Computed values

| Compound | Symmetry | Method | RI (long-wavelength limit) | High-frequency dielectric constant | RI at 589 nm | Double refraction at long wavelengths | Birefringence (λ = 589 nm) | Energy at which direct absorption first reaches 1 per micrometre [eV] | expt. |
|---|---|---|---|---|---|---|---|---|---|
| gallium antimonide | R3̄m | r2SCAN+rVV10 shifted to the HSE06 gap | 3.94 | 15.6 | 4.71 | 0.428 | 0.422 | 0.88 | GaSb (F-43m): refractive index 3.843 (at 10600 nm); GaSb (cubic, F-43m): electronic permittivity 14.44 (298 K) |